Computed values

Reacted Si2Cl6 (split into Cl5Si2 (on Ge) and Cl (on Ge)) on adsorbate-free Ge(100) with buckled Ge-Ge dimers in a p(2×2) arrangement (adsorption density 0.78 nm⁻²) was studied in r2SCAN on r2SCAN+rVV10 geometries (remark: other products may be lower), where its vacuum-level shift upon adsorption (vs. the adsorbate-free surface) equals 0.22 eV.

Within PBE0-D3(BJ)/SMD//B3LYP-D4, the aqueous oxidation of the Si-Si bond of SiF-Si at a corner of a ten-atom cage cut from silicon and capped with H, as on a (111) face (a cluster model of silicon) by H2O2 with F⁻ (3 more explicit waters, c(etchant) = 1 mol/L, etchant preassembled, oxidation in multiple steps) (remark: this method missed its lab check) is found to have a Gibbs free energy of the reactant complex relative to the separated reactants at 25 °C of 28.2 kJ/mol, a ΔG‡(TS1) relative to separated reactants (Si–O formation + 2 H transfers, 25 °C) of 69.0 kJ/mol, a Gibbs free energy of the intermediate (adduct) relative to the separated reactants at 25 °C of 33.9 kJ/mol, a TS2 free energy relative to the sum of the isolated reactants (Si-O forms as Si-Si and O-O break with H transfer, T = 25 °C) of 64.5 kJ/mol and a free energy of the product complex with respect to the isolated reactants at 25 °C of -456.3 kJ/mol.

the gas-phase dissociative electron attachment e⁻ + Mg(OH)(Me-amd) → Mg(Me-amd) + OH⁻ (Me-amd: N,N'-dimethylacetamidinato) was studied in r2SCAN-D4//ωB97X-D3(BJ) (remark: not checked against measurements), where its thermochemical threshold at 0 K equals 3.10 eV.

the prereaction complex for the ligand exchange Rh(CH2CHCH2)(CO)2(g) + In(CH3)3(g) → Rh(CH3)(CO)2(g) + In(CH2CHCH2)(CH3)2(g) (multiplicity = 1) was studied in ωB97X-D3(BJ), where its relative entropy at 298 K and 1 bar (vs. separated reactants) equals -193.1 J/(mol K), its r(Rh–In) for the extra bond linking the two reactants equals 2.84 angstrom, its Rh–In Mayer BO (additional inter-reactant bond) equals 0.12 and its total Hirshfeld charge of the reactant 1 fragment equals 0.26 e.

The (Vac(As) + Zn(Ga)) complex in ZB GaAs (charge 0, atom: Zn with 3 As at 2.38 Å, part of the defect) was studied in HSE06 ΔSCF on r2SCAN geometries (remark: such values missed their lab check, which had only other elements; one k-point can split like atoms by about 0.3 eV), where its ΔE_B(Zn 2p) relative to Zn_Ga (q = -1) equals 0.81 eV.

Within r2SCAN+rVV10 on r2SCAN geometries, (0001) cleavage through a layer of substitutional Ta on Ru sites in Ru [P6_3/mmc] (Ta areal density 15.79 nm⁻², i.e. 1 per 2D primitive cell, uncharged cell, interlayer spacing 2.13 Å at the cut) (remark: the same calculation in r2SCAN missed its lab check; may be of another magnetic state) is found to have a change in relaxed work of separation per Ta atom (bulk-to-surface segregation energy, negative if embrittling) of 0.02 eV and a relative change in relaxed cleavage energy compared with the pristine crystal of 1.0 %.

the fragmentation of gaseous MgCl(NiPr2) into MgCl and NiPr2⁻ upon electron capture was studied in B2GP-PLYP-D3(BJ)//ωB97X-D3(BJ) (remark: not checked against measurements), where its thermochemical threshold at 0 K equals 2.34 eV.

the reaction Ru(acac)2* → Ru(acac)* + acac* on Al-terminated RuAl(100) precovered with 7.4 Al per nm² (1.61 nm² cell, acac: acetylacetonate) was studied in optB88-vdW//rev-vdW-DF2 (remark: the same calculation in rev-vdW-DF2 missed its lab check on clean surfaces' barriers), where its activation barrier relative to the adsorbed reactant equals 0.38 eV.

Within HSE06 on r2SCAN geometries, an O atom (bonded to 5 Zn at 2.01 to 2.20 Å) in a-InZnO (In:Zn = 1:2) (quenched structure 3, no defects) (remark: such values missed their lab check; a learned potential made the glass) is found to have a ¹⁷O C_Q of 2.61 MHz.

The (Ti(Al) + Be(Al)) complex in wurtzite AlN (charge -1, spin 1/2, about Cs symmetry, nucleus: Be with 4 N at 1.81 to 1.88 Å, part of the defect, 2.86 Å from the atom with the most spin) was studied in r2SCAN on HSE06 geometries, where its A_iso(⁹Be) equals 0.27 MHz, its ⁹Be dipolar HFC constant A_dip (A∥ = A_iso + 2A_dip) equals -0.42 MHz, its e²qQ/h (⁹Be) equals -0.26 MHz and its net unpaired spin inside the atomic Voronoi polyhedron equals 0.002 electrons.

A Cr(C) center in diamond (C) (charge -1, spin 1/2, about D2d symmetry, nucleus: Cr with 12 C at 1.78 to 2.57 Å, part of the defect and with the most spin) was studied in PBEsol on HSE06 geometries (remark: not checked against measurements), where its chromium-53 nuclear quadrupole coupling constant (NQCC) equals -21.2 MHz.

Within hybrid DFT (HSE06), V_Ga near the HfO2/(0001)-oriented GaN interface (d = 4.2 Å from interface 2 into GaN, (000-1) N-face of GaN abutting HfO2, NN: 4 N) (remark: one site in one model) is found to have a net spin polarization N↑ − N↓ in charge state -3 of 0.00 Bohr magnetons and a d_min(N–N) across the vacancy, q = -3 of 3.47 angstrom.

a Si dangling bond (backed by three O) near the interface of nitrided SiO2 on Si0.75Ge0.25(110) strained to Si (6.1 Å into the amorphous SiO2 from interface 1, total charge +1, reaction: Si-H + H on an anion → bare Si + H2) was studied in DFT (r2SCAN) (remark: one path at one site in one model; only H's modes are counted; the same calculation in HSE06 missed its lab check), where its ZPE(TS) − ZPE(initial state), H isotope equals -0.122 eV, its ZPE correction to E_a,fwd with D in place of H equals -0.086 eV, its ΔZPE‡_rev (H) equals 0.010 eV, its zero-point contribution to the barrier of the back reaction with deuterium equals 0.007 eV, its zero-point energy of the products minus that of the reactants, with hydrogen equals -0.132 eV and its ZPE correction to the reaction energy (D) equals -0.093 eV.

Within hybrid DFT (HSE06), Au on Bi's site in BiSbTe3 [P2/m] (an ordered alloy) (remark: this charge state isn't settled) is found to have a closest gold–tellurium distance, charge state -2 of 2.66 angstrom and a gold displacement from the lattice site in the -2 charge state of 1.28 angstrom.

A Li(Si) center in zircon (ZrSiO4) (Δμ_i = 0 for all elements, relative to the elemental phases) was studied in r2SCAN with HSE06 band edges (remark: an unsure finite-size correction; not checked against measurements), where its defect formation enthalpy with the Fermi energy at midgap equals 6.14 eV and its lowest-formation-energy charge state at midgap equals -3 e.

A Sn(Ta) center in Ta2AlC [P6_3/mmc] was studied in PBEsol on r2SCAN geometries (remark: not checked against measurements), where its defect formation energy of dissolved Sn, chemical potentials fixed by bulk Sn and bulk Ta equals 4.05 eV.

Within hybrid DFT (HSE06), an Ag(Ga) center in β-Ga2O3 (charge +1, spin 1/2, on the Ga site with 6 O at a mean 2.00 Å, about C1 symmetry, nucleus: O with 2 Ga at 1.85 to 1.95 Å and 1 Ag at 2.15 Å, with the most spin) is found to have a smallest-magnitude principal value of the ¹⁷O hyperfine tensor of -8.85 MHz, a principal component of A(¹⁷O) with the second-largest magnitude of -9.49 MHz, a ¹⁷O HFC principal value A_ii (greatest in magnitude) of -180 MHz and a core spin-polarisation contribution to A_iso(¹⁷O) of 48.8 MHz.

Within binary-encounter-Bethe (BEB) theory on G0W0 levels//ωB97X-D3(BJ), gaseous BCl3(py) (name: trichloro(pyridine)boron) (remark: not checked against measurements) is found to have an electron energy at which the ionization cross section peaks of 71 eV.

Within ωB97M-V//ωB97X-D3(BJ), the gas-phase dissociation Ru(CO)4(py)⁻ (in loosely held pieces) → Ru(CO)3(py)⁻ + CO (py: pyridine) (remark: not checked against measurements) is found to have a reaction energy for dissociation at 0 K of 1.25 eV.

A Ga atom (bonded to 5 O; to 4 O without the defect; 3.57 Å from the defect) at interstitial H (charge -1; as a hydroxyl; nearest metals Ga at 2.2 Å, Zn at 2.5 Å, Ga at 2.5 Å, Ga at 2.7 Å and Ga at 3.1 Å) in a-GaZnO (Ga:Zn = 5:1) was studied in LAK on r2SCAN geometries (remark: such values missed their lab check; a learned potential made the glass; metals trap two of the electrons; includes a lasting rearrangement of the glass), where its ⁷¹Ga C_Q equals -9.4 MHz.

An O atom (neighbours In at 2.03 Å (which has 5 O), In at 2.07 Å (6 O), In at 2.09 Å (5 O)) in amorphous multicomponent oxide with In, Ga and Zn cations in a mole ratio of 3:2:1 (undefected host, quenched structure no. 1, broadening width 1 eV, energies corrected to reproduce the experimental peak in ZnO) was studied in r2SCAN with a full core hole (remark: such values missed their lab check; a learned potential made the glass), where its O K-edge onset energy (σ = 0.25 Mb) equals 530.86 eV, its centroid energy of the O K-edge absorption spectrum between 528 and 548 eV equals 538.54 eV, its O K-edge XAS peak position (1st of 3 peaks) equals 532.6 eV, its O K-edge NEXAFS peak energy (2nd peak out of 3) equals 538.0 eV and its energy of the 3rd of 3 peaks in the O K-edge XAS spectrum equals 541.0 eV.

a single Bi impurity in porous organosilicate glass (SiCOH) with methyl groups numbering two-thirds of the Si atoms (charge state 0, averaged over cells) was studied in DFT (r2SCAN) (remark: not checked against measurements; the glass is a bond-switching model), where its energy barrier to migrate 10 Å from the most stable site equals 0.16 eV.

Within PBEsol on r2SCAN+rVV10 geometries, a shorted capacitor of polar (Pca21) Hf0.5Zr0.5O2 (111) between Ru(0001) electrodes (6 cation planes thick, ordered alloy, hcp Ru strained to fit the film, abrupt single-domain model, polarization counted from cubic fluorite, with Sc in place of all the outermost cations and 1/2 O removed for each outermost cation at its top interface, polarized away from the top interface) (remark: the same calculation in HSE06 missed its lab check) is found to have a φ_Bn at the interface where P points from the electrode into the film of 1.90 eV, an n-type Schottky barrier with polarisation pointing towards the interface of 1.71 eV, a Φ_p (P pointing away from the interface) of 2.09 eV and a p-type Schottky barrier with polarisation pointing towards the interface of 2.28 eV.

Within hybrid DFT (HSE06), a K(i) center in wurtzite BeO [P6_3mc] (at the global minimum of its migration energy profile) (remark: not checked against measurements) is found to have a min eig(P_ij), elastic dipole tensor, q = +1, E_F − E_VBM = 0 (positive for expansion) of 31.8 eV, a middle of the three eigenvalues of the elastic dipole P, charge state q = +1, Fermi level pinned at the VBM, P > 0 for expansion of 35.2 eV and a largest principal elastic dipole component, q = +1, Fermi level referenced to and set at the VBM (positive sign for lattice dilation) of 42.2 eV.

the reaction MoH2(EtCp)2* → MoH2(cyclo[C(CH2CH2)CHCHCHCH])(EtCp)* + H* on Mo(110) precovered with 1.7 (EtCp) per nm² (1.75 nm² cell) was studied in harmonic transition-state theory on r2SCAN+rVV10//rev-vdW-DF2 (remark: the same calculation in rev-vdW-DF2 missed its lab check on clean surfaces' barriers; an adsorbate's ring lies on the surface, and has nearly left its metal; may be too fast, as any rise to the separated fragments isn't counted), where its log10 k_fwd (s⁻¹) at 200 °C equals 1.1, its log10 k_fwd (s⁻¹) at 300 °C equals 3.0 and its log10 k_fwd (s⁻¹) at 400 °C equals 4.4.

Within one-shot HSE06 on r2SCAN+rVV10 orbitals and geometries, a free-standing (001) slab of monoclinic (P21/c) HfO2 with 6 cation layers (dopants in the second cation layer: 2 Dy for Hf and 1 O vacancy in a bare 2×1 cell of 53 Å²) (remark: not checked against measurements; includes a lasting rearrangement of the host) is found to have an E_sol per Dy (bixbyite Dy2O3 → monoclinic HfO2) of 0.463 eV per Dy.

MoI4 adsorbed on Si-terminated Mo3Si(110) precovered with 8.9 Si per nm² (1.35 nm² cell) was studied in rev-vdW-DF2, where its shortest Mo–Si bond length between adsorbate and surface equals 2.48 angstrom, its shortest Mo(adsorbate)–Mo(surface) bond length equals 3.33 angstrom, its shortest I–Si bond length between adsorbate and surface equals 2.70 angstrom, its shortest I–Mo bond length between adsorbate and surface equals 2.93 angstrom and its maximum Mo-I bond length within the adsorbate equals 3.00 angstrom.

Within RPBE on r2SCAN geometries, vacancy-mediated Be diffusion in HfN [Fm-3m] (N-site substitutional–vacancy pair, vacancy also on the N site) (remark: not checked against measurements; activation energies built on it missed their lab check) is found to have a migration barrier in all three dimensions of 3.83 eV and a highest saddle-point energy for solute jumps, relative to the most stable solute–vacancy pair of 3.83 eV.

An O atom (neighbours Ga at 2.00 Å (which has 6 O), Zn at 2.02 Å (4 O), In at 2.19 Å (6 O), In at 2.19 Å (5 O)) in amorphous multicomponent oxide with In, Ga and Zn cations in a mole ratio of 1:2:1 (quenched structure 8, no defects) was studied in HSE06 ΔSCF on r2SCAN geometries (remark: not checked against measurements; a learned potential made the glass), where its O 1s core-level binding energy shift relative to the O average in the defect-free film equals -0.24 eV.

Within rev-vdW-DF2, an ordered monolayer of the phosphonic acid C18H39O3P (R-PO(OH)2 → RPO3* + H2, R = octadecyl) on adsorbate-free Ni(111) surface (4.81 molecules/nm², 1 per cell) (remark: not checked against measurements) is found to have an energy of reaction per attached molecule starting from the unfunctionalised substrate and the gas (negative if downhill) of -2.14 eV, an energy change per unit area on reaction of the gas with the uncoated surface (negative if energy is released) of -10.3 eV/nm² and a work function of the unfunctionalized surface of 5.37 eV.

Within r2SCAN-D4//ωB97X-D3(BJ), the product complex of the gas-phase ligand exchange Rh(hfac)(CO)2 + Zn(C2H5)2 → Rh(C2H5)(CO)2 + Zn(C2H5)(hfac) (singlet; hfac: hexafluoroacetylacetonate) (remark: not checked against measurements) is found to have an enthalpy relative to the separated reactants at 298 K of -87.7 kJ/mol.

Within G0W0@ωB97X-D3(BJ)//ωB97X-D3(BJ), gaseous Ru(C6H6)(cod) (name: (benzene)(1,5-cyclooctadiene)ruthenium) (remark: not checked against measurements) is found to have a vertical ionization energy from occupied level 19 (counted from the HOMO, degenerate levels as one) of 16.3 eV, a vertical ionization energy from occupied level 20 (counted from the HOMO, degenerate levels as one) of 16.4 eV, a vertical ionization energy from occupied level 21 (counted from the HOMO, degenerate levels as one) of 17.4 eV, a vertical ionization energy from occupied level 22 (counted from the HOMO, degenerate levels as one) of 17.9 eV, a vertical ionization energy from occupied level 23 (counted from the HOMO, degenerate levels as one) of 18.7 eV and a vertical ionization energy from occupied level 24 (counted from the HOMO, degenerate levels as one) of 20.0 eV.